First-principles data

Q: What does PBEsol give for Co2AlPb2 [P-3m1]?
A: The incompressibility is 61 GPa.

Q: What does optB88-vdW give for BaAg2IrF8 [P2/m] (remark: doubtful: it includes the strain energy of another functional's geometry)?
A: The formation energy is -2.25 eV atom⁻¹.